With GGA-PBEsol, we obtain for Cr2Tl (I4/mmm, No. 139) ((001)-plane biaxial strain: -1.5%) a strain perpendicular to the (001) plane of 2.673 %.

Calculations on La2CrO6 (I-42m, No. 121) ((001)-plane biaxial strain: -1%) with GGA-PBE yield a strain perpendicular to the (001) plane of 1.071 %.

Calculations on SnGeO2 (P4/nmm, No. 129) ((001)-plane biaxial strain: +3%) with r2SCAN+rVV10 yield a strain perpendicular to the (001) plane of -1.551 %.

Calculations on tetragonal Mo5Si3 (I4/mcm, No. 140) ((001)-plane biaxial strain: +1%) with GGA-PBE yield a strain perpendicular to the (001) plane of -0.702 %.

Calculations on PbSn5O6 (P4mm, No. 99) ((001)-plane biaxial strain: -1.5%) with rev-vdW-DF2 yield a strain perpendicular to the (001) plane of 1.577 %.

Calculations on AlGaP2 (P-4m2, No. 115) ((001)-plane biaxial strain: -3%) with GGA-PBEsol yield a strain perpendicular to the (001) plane of 2.820 %.

With r²SCAN, we obtain for SnSiO4 (I41md, No. 109) ((001)-plane biaxial strain: -1.2%) a strain perpendicular to the (001) plane of 0.673 %.

With rev-vdW-DF2, we obtain for PbSnO2 (P4mm, No. 99) ((001)-plane biaxial strain: +3.6%) a strain perpendicular to the (001) plane of -4.291 %.

Calculations on CsBrF (I4/mmm, No. 139) ((001)-plane biaxial strain: -0.75%) with GGA-PBEsol yield a strain perpendicular to the (001) plane of 0.340 %.

Calculations on HfZrN2 (P4/mmm) (-3% biaxial strain in the (001) plane) with GGA-PBEsol yield a strain perpendicular to the (001) plane of 1.303 %.

Calculations on La4PbSb2 (I-42d, No. 122) ((001)-plane biaxial strain: +2.4%) with GGA-PBE yield a strain perpendicular to the (001) plane of -1.569 %.

Calculations on SnSiGe2 (I-42d, No. 122) ((001)-plane biaxial strain: +1.5%) with GGA-PBEsol yield a strain perpendicular to the (001) plane of -1.282 %.

With GGA-PBEsol, we obtain for NbMnN (I41md, No. 109) ((001)-plane biaxial strain: +2%) a strain perpendicular to the (001) plane of -2.577 %.

Calculations on Ba3GeO5 (I4/mcm, No. 140) ((001)-plane biaxial strain: +1%) with GGA-PBE yield a strain perpendicular to the (001) plane of -0.970 %.

Calculations on TiCoCu2 (P4mm, No. 99) ((001)-plane biaxial strain: +1%) with GGA-PBEsol yield a strain perpendicular to the (001) plane of -0.799 %.

With GGA-PBEsol, we obtain for CdZnS2 (P-4m2, No. 115) ((001)-plane biaxial strain: +0.75%) a strain perpendicular to the (001) plane of -1.015 %.